First-principles data

formula & system & method & remark & energy above the polar orthorhombic phase (Pca2_1) [meV per formula unit] \\
\hline
Zn/W co-substituted ZrO$_2$ (monoclinic, P21/c) with cation fractions of 6.25% and 6.25%, respectively & unstressed, disorder represented by a single Zr$_{28}$Zn$_2$W$_2$O$_{64}$ quasirandom cell & LDA & not checked against measurements & -34.2 \\